Simulation summary

With ωB97M-V//r2SCAN+rVV10 with a CCSD(T) cluster correction, we obtain for the reaction O-SiH(NMe2)2* → O-SiH2(NMe2)* + MeN=CH2 (β-hydride elimination; following O-H* + SiH(NMe2)3 → O-SiH(NMe2)2* + HNMe2; the grafted Si is bonded to one O of the surface) on α-cristobalite SiO₂(101) with single silanols (one OH per surface Si) at 4.9 per nm² (surface supercell of 1.63 nm²) (remark: not checked against measurements; a lower path may exist) an activation barrier of 3.29 eV and a reverse barrier (from the adsorbed products) of 1.72 eV.